Computed values

At the r2SCAN meta-GGA level, C interstitial near the nitrided SiO₂/4H-SiC interface on the polar (0001) and (000-1) faces (5.6 Å into the amorphous SiO2 from interface 1, the Si face, (0001), of 4H-SiC against nitrided SiO2, bonded to 1 O + 1 Si at charge +2, bonded to 1 O + 2 Si at charge -1) (remark: one site in one model; one charge is only metastable; includes a wider rearrangement of the stack; not converged with the cell's size; the same calculation in HSE06 missed its lab check) shows an E(+2/+1) − EV in terms of the 4H-SiC valence band edge of -1.26 eV.